[transition-state theory on HSE06-D3(BJ)//r²SCAN+rVV10 with a ωB97M-V cluster correction] β-phase Si3N4 (10-10) surface functionalized with NH2 at 4.5 groups/nm² and NH at 4.5 groups/nm², etch step (*N)SiF3 + HF(g) + H2O(g) → *NH + H2O(g) + SiF4(g) (HF breaking the last Si-N back bond, with H2O as the proton's relay; once the site has reacted with 2 HF; the site also has a dative bond to *NH2), 1.32 nm² surface cell (remark: r2SCAN+rVV10 missed its lab check on barriers): log10 of the forward rate constant (s⁻¹) at 25 °C, starting from the adsorbed reactant = -7.7, log10 of the forward rate constant (s⁻¹) at 250 °C, starting from the adsorbed reactant = 0.9, log10 of the forward rate constant (s⁻¹) at 600 °C, starting from the adsorbed reactant = 5.4
[transition-state theory on r²SCAN+rVV10] α-cristobalite SiO2(101) surface with 4.9 single silanol groups/nm², reaction O-W(NtBu)2(NMe2)* + H → O-W(NtBu)2* + HNMe2 (ligand's removal by a hydrogen atom; following O-H* + W(NtBu)2(NMe2)2 → O-W(NtBu)2(NMe2)* + HNMe2; the grafted W is bonded to one O of the surface), 1.63 nm² supercell (remark: not checked against measurements; the products lie above the transition state; the surface has already gained unpaired spins): log_10 k(100 °C) for barrier crossing by the adsorbed reactant (k in s⁻¹) = 6.4, log_10 k(200 °C) for barrier crossing by the adsorbed reactant (k in s⁻¹) = 7.8, log_10 k(300 °C) for barrier crossing by the adsorbed reactant (k in s⁻¹) = 8.8, log_10 k(400 °C) for barrier crossing by the adsorbed reactant (k in s⁻¹) = 9.4
[transition-state theory on HSE06-D3(BJ)//r²SCAN+rVV10] H:Si(100)-2×1 with both atoms of every dimer singly terminated, reaction Si-H* + B(OiPr)3 → Si-B(OiPr)2* + iPrOH (ligand exchange on a hydrogen-ended surface), 1.18 nm² supercell (remark: not checked against measurements): log_10 k(100 °C) for barrier crossing by the adsorbed reactant (k in s⁻¹) = -14.5, log_10 k(200 °C) for barrier crossing by the adsorbed reactant (k in s⁻¹) = -8.7, log_10 k(300 °C) for barrier crossing by the adsorbed reactant (k in s⁻¹) = -4.9, log_10 k(400 °C) for barrier crossing by the adsorbed reactant (k in s⁻¹) = -2.3
[transition-state theory on ωB97M-V//r²SCAN+rVV10 with a CCSD(T) cluster correction] Ge(111) saturated with one H on every outermost Ge atom, reaction Ge-H* + ZnEt2 → Ge-ZnEt* + C2H6 (ligand exchange on a hydrogen-ended surface), 1.25 nm² surface cell (remark: not checked against measurements): base-10 logarithm of the rate constant (s⁻¹) at 300 °C, with the adsorbed state as the initial state = 1.4, base-10 logarithm of the rate constant (s⁻¹) at 400 °C, with the adsorbed state as the initial state = 3.1
[transition-state theory on HSE06-D3(BJ)//r²SCAN+rVV10 with a ωB97M-V cluster correction] H/Si0.5Ge0.5(100)-(2×1) at a coverage of one H on each dimer atom, etch step (*Ge)(*Si)(*SiH)GeF + HF(g) + H2O(g) → (*Ge)(*SiH)GeF2 + *SiH + H2O(g) (HF breaking the Ge-Si back bond, with H2O as the proton's relay), reacting Ge with initial Ge–F 1.77 Å, Ge–Si 2.40 and 2.47 Å and Ge–Ge 2.44 Å, 2.40 Å bond cleaved, 1.22 nm² supercell (remark: r2SCAN+rVV10 missed its lab check on barriers; one random arrangement of the alloy): log10 of the forward rate constant (s⁻¹) at 25 °C, starting from the adsorbed reactant = -20.8, log10 of the forward rate constant (s⁻¹) at 250 °C, starting from the adsorbed reactant = -7.0, log10 of the forward rate constant (s⁻¹) at 600 °C, starting from the adsorbed reactant = 0.3